Calculated properties

## oxygen vacancy (V_O) close to the interface between amorphous HfO2 and amorphous InGa3Zn2O8, z = 0.7 Å into a-InGa3Zn2O8 (z = 0 at interface 2), bonding neighbors: 1 Ga, 1 Hf, 1 Zn
HSE06 hybrid DFT results
remark: one site in one model; shallow levels aren't counted; a lower structure may be missing
q for E_VBM ≤ E_F ≤ E_CBM in a-InGa3Zn2O8: 2 e

## oxygen vacancy (V_O) close to the interface between amorphous Al2O3 and amorphous InGa3Zn2O8, z = 0.4 Å into a-Al2O3 (z = 0 at interface 2), bonding neighbors: 2 Al, 1 Ga, 1 In
HSE06 hybrid DFT results
remark: one site in one model; shallow levels aren't counted; includes a wider rearrangement of the stack; a lower structure may be missing
q for E_VBM ≤ E_F ≤ E_CBM in a-InGa3Zn2O8: 2 e